| compound | symmetry | theory | remark | result |
|---|---|---|---|---|
| SrSnTe2 | R-3m | DFT (PBEsol) | - | elastic constant C13 32.22 GPa; elastic constant C33 61.74 GPa; elastic constant C44 36.87 GPa; Poisson's ratio (Hill average) 0.262; longitudinal speed of sound in a polycrystal 3.540 km/s; transverse speed of sound in a polycrystal 2.010 km/s |
| tetragonal GaCd₂LiS₄ | I4̄2m | DFT-LDA | - | elastic constant C13 49.56 GPa; elastic constant C33 71.53 GPa; elastic constant C44 29.64 GPa; Poisson's ratio (Hill average) 0.343; longitudinal speed of sound in a polycrystal 4.465 km/s; transverse speed of sound in a polycrystal 2.182 km/s |
| Rb5NaO2Te | P4/mmm | HISS | - | elastic constant C13 15.53 GPa; elastic constant C33 28.54 GPa; elastic constant C44 5.26 GPa; Poisson's ratio (Hill average) 0.333; longitudinal speed of sound in a polycrystal 3.041 km/s; transverse speed of sound in a polycrystal 1.520 km/s |
| tetragonal RuIrW₂ | P4/mmm | DFT (PBEsol) | - | elastic constant C13 259.0 GPa; elastic constant C33 542.2 GPa; elastic constant C44 206.8 GPa; Poisson's ratio (Hill average) 0.289; longitudinal speed of sound in a polycrystal 5.555 km/s; transverse speed of sound in a polycrystal 3.026 km/s |
| tetragonal Pt₄Zr₃Sb₄ | I4̄2m | DFT (PBEsol) | - | elastic constant C13 97.15 GPa; elastic constant C33 180.5 GPa; elastic constant C44 56.79 GPa; Poisson's ratio (Hill average) 0.320; longitudinal speed of sound in a polycrystal 4.369 km/s; transverse speed of sound in a polycrystal 2.250 km/s |
| rhombohedral InPdAuLa | R3m | DFT (PBEsol) | - | elastic constant C13 59.64 GPa; elastic constant C33 86.04 GPa; elastic constant C44 31.38 GPa; Drude plasma energy (mean over directions) 5.097 eV; Drude plasma energy (in the basal plane) 5.651 eV; Drude plasma energy (along c) 3.752 eV |
| tetragonal ordered Cs₀.₅Rb₁.₅S | P4̄m2 | HSEsol | - | elastic constant C13 11.16 GPa; elastic constant C33 31.09 GPa; elastic constant C44 6.16 GPa; Poisson's ratio (Hill average) 0.315; longitudinal speed of sound in a polycrystal 2.945 km/s; transverse speed of sound in a polycrystal 1.531 km/s |
| tetragonal PbMnLa | P4/nmm | DFT (PBEsol) | not the ground state | elastic constant C13 43.60 GPa; elastic constant C33 86.96 GPa; elastic constant C44 8.19 GPa; largest spin moment on one atom 3.708 μB; Poisson's ratio (Hill average) 0.355; longitudinal speed of sound in a polycrystal 3.182 km/s |
| tetragonal In₂AgZr | P4/mmm | DFT (PBEsol) | - | elastic constant C13 76.02 GPa; elastic constant C33 155.1 GPa; elastic constant C44 61.04 GPa; Poisson's ratio (Hill average) 0.285; longitudinal speed of sound in a polycrystal 4.375 km/s; transverse speed of sound in a polycrystal 2.398 km/s |
| tetragonal CuRh₂Ti | P4/mmm | HSE06 hybrid DFT | - | elastic constant C13 188.7 GPa; elastic constant C33 287.8 GPa; elastic constant C44 120.9 GPa; Poisson's ratio (Hill average) 0.314; longitudinal speed of sound in a polycrystal 5.906 km/s; transverse speed of sound in a polycrystal 3.078 km/s |
| tetragonal ordered Sc₀.₂Al₀.₈N | I4/m | DFT (PBEsol) | - | elastic constant C13 151.8 GPa; elastic constant C33 396.9 GPa; elastic constant C44 243.0 GPa; Poisson's ratio (Hill average) 0.189; longitudinal speed of sound in a polycrystal 11.01 km/s; transverse speed of sound in a polycrystal 6.816 km/s |
| rhombohedral ZnCo₄Mn₃ | R3̄m | DFT (PBEsol) | - | elastic constant C13 121.3 GPa; elastic constant C33 431.0 GPa; elastic constant C44 86.60 GPa; largest spin moment on one atom 2.417 μB; Poisson's ratio (Hill average) 0.309; longitudinal speed of sound in a polycrystal 6.392 km/s |